DFT results

According to r²SCAN, the (11-2) monoclinic Al2GeMn2 surface (C2/m, No. 12) has a γ_surf of 1.37 J/m2.